First-principles data

- beta-Si3N4 (P63/m), Y(Si): r²SCAN with HSE06 band edges (0/-) charge transition level above the VBM 0.98 eV, (0/-) charge transition level below the CBM 4.79 eV
- marcasite-type RuTe2 (Pnnm), I on Te's site: DFT-HSE06 (+/0) charge transition level above the VBM 0.55 eV, (+/0) charge transition level below the CBM 0.53 eV, (0/-) charge transition level above the VBM 0.94 eV, (0/-) charge transition level below the CBM 0.14 eV
- MgGeN2 (Cm), interstitial Ge: DFT-HSE06 (remark: further charges may be stable) (4+/2+) charge transition level above the VBM 0.94 eV, (4+/2+) charge transition level below the CBM 1.82 eV, (2+/0) charge transition level above the VBM 1.97 eV, (2+/0) charge transition level below the CBM 0.79 eV
- chalcopyrite BeSnAs2, H(i): DD-RSH-CAM (+/-) charge transition level above the VBM 0.86 eV, (+/-) charge transition level below the CBM 0.47 eV
- Si-I, Se(Si): DD-RSH-CAM (remark: further charges may be stable) (2+/+) charge transition level above the VBM 0.44 eV, (2+/+) charge transition level below the CBM 0.65 eV, (+/0) charge transition level above the VBM 0.83 eV, (+/0) charge transition level below the CBM 0.25 eV; vs observed: Si (Fd-3m): defect level below the conduction band 307 meV (for Se, double donor, neutral state D0 (0/+), substitutional), defect level below the conduction band 306.7 meV, or 0.3067 eV (for Se, double donor, neutral centre (0/+), isolated, ground state 1s(A1)), defect level below the conduction band 306.7 meV (for Se, donor, optical ionisation energy)
- amorphous HfO2, Cu on Hf's site, mean over sites: DFT-r2SCAN (remark: the same calculation in HSE06 failed its lab check; a learned potential made the glass) (-/2-) charge transition level above the VBM 1.25 eV, (2-/3-) charge transition level above the VBM 2.77 eV
- beta-Li3PO4 (Pmn21), C(O), site 4b at 0.21 0.69 0.4: r²SCAN with HSE06 band edges (4+/3+) charge transition level above the VBM 0.96 eV
- Ca3Al3NbSi2O14 (P321), W on Nb's site: r²SCAN with HSE06 band edges (+/0) charge transition level above the VBM 4.22 eV, (+/0) charge transition level below the CBM 1.38 eV, (0/-) charge transition level above the VBM 5.01 eV, (0/-) charge transition level below the CBM 0.58 eV
- HfTiO4 (I41/a), Nb on Hf's site: r²SCAN with HSE06 band edges (remark: further charges may be stable) (+/0) charge transition level above the VBM 3.62 eV, (+/0) charge transition level below the CBM 1.34 eV
- Cu2InAlS4 (I-42m), Cr on Cu's site: DD-RSH-CAM (+/0) charge transition level above the VBM 1.78 eV, (+/0) charge transition level below the CBM 0.63 eV
- Sr2Sn (Pnma), interstitial H: DFT-HSE06 (remark: further charges may be stable) (+/-) charge transition level above the VBM 0.04 eV, (+/-) charge transition level below the CBM 0.55 eV
- Mg3TeO6 (R-3), O(i): r²SCAN with HSE06 band edges (2+/+) charge transition level above the VBM 0.59 eV
- 2H-MoS2, H(i)–Ti(Mo) center: DFT-HSE06 (0/-) charge transition level above the VBM 0.14 eV, (0/-) charge transition level below the CBM 1.19 eV
- CuCdAlTe3 (Cm), H(i): DFT-HSE06 (+/-) charge transition level above the VBM 0.37 eV, (+/-) charge transition level below the CBM 1.14 eV
- Cu2InBSe4 (I-4), Se(In): DFT-HSE06 (2-/3-) charge transition level above the VBM 1.58 eV, (2-/3-) charge transition level below the CBM 0.13 eV
- tetragonal AgCu<sub>2</sub>PSe<sub>4</sub> (I-42m), Tb on the Ag site: DFT-HSE06 (remark: further charges may be stable; 4f levels left out) (2+/+) charge transition level above the VBM 0.67 eV, (2+/+) charge transition level below the CBM 0.58 eV, (+/0) charge transition level above the VBM 0.69 eV, (+/0) charge transition level below the CBM 0.56 eV